First-principles data

We ran DFT (PBEsol) on a Hf_Zr center (next to 3 Si and 4 Zn) in ZnZr2Si [C2, monoclinic] (1/14 substitution) and found that its energy of substitution is 0.2 eV.

When the Fe3W2Si (10-10) surface [P63/mmc, hexagonal] (12.2 Å slab) is calculated with DFT (r2SCAN) (remark: doubtful), the E_vac − EF is 4.7 eV.

When InK4BrCl4 [Cm, monoclinic] is calculated with DFT (PBEsol), the theoretical bandgap energy is 3.1 eV.

We ran DFT (r2SCAN) on an Au_W center in AlWO4 [Cmmm, orthorhombic] (1/4 substitution) and found that its cell parameter a is 6.353 Å, its b-axis lattice constant is 6.712 Å, its lattice constant c is 2.937 Å, its mean dopant–neighbour distance over the 6 closest atoms is 2.237 Å and its relative variation of the volume per atom is 5.015 %.

When Al3Ag2Sr [P6/mmm, hexagonal] is calculated with HSEsol, the density of states within about 0.4 eV of the Fermi energy is 0.230 states/eV per atom.

We ran hybrid DFT (HSE06) on Au substituting for Ag in LaAg3Al2 [P6/mmm] (11.1% Au) and found that its density of states within about 0.4 eV of the Fermi energy is 0.442 states/eV per atom.

We ran DFT (r2SCAN) on the FeZr3 (110) surface [P4/mmm, tetragonal] (6.8 Å slab) (remark: doubtful) and found that its E_vac − EF is 3.9 eV.

When a film, in (100) orientation, of AlNiCoRu (around 7 angstroms thick, outermost aluminum swapped out for iridium) is calculated with hybrid DFT (HSE06), the magnetic moment is 1.2 μB per atom.

We ran hybrid DFT (HSE06) on AgAsO3 [C2/m, monoclinic] (remark: doubtful: it includes the strain energy of another functional's geometry) and found that its formation enthalpy is -0.9 eV/atom.

When Cd2GeSe4 [Fmm2, orthorhombic] is calculated with DFT (r2SCAN), the cell parameter a is 8.728 Å, the b-axis lattice constant is 8.728 Å, the lattice constant c is 10.58 Å, the ρ_calc is 5.055 g/cm³, the average nearest-neighbor distance is 2.452 Å and the average distance between Ge and its 4 nearest neighbours is 2.368 Å.

When the (11-20) surface of Pt2NiGe4 [R-3m] (3.9 Å film) is calculated with DFT (r2SCAN) (remark: doubtful: the cells may differ in a second way, such as a distortion that only some of them made, so their differences needn't come from the stated change), the surface energy σ is 1.0 J/m^2.

We ran DFT (PBEsol) on the Al6Au3Sr2 (10-10) surface [P-62m, hexagonal] (20.6 Å slab) and found that its density of states within about 0.2 eV of the Fermi energy is 0.487 states/eV per atom.